MgIrP [Pnma]
functional: PET-OMat-S (machine-learned potential)
mean atomic volume: 15.1 Å^3/atom

MnRuCoSn [F-43m]
functional: PBEsol
mean atomic volume: 13.8 Å^3/atom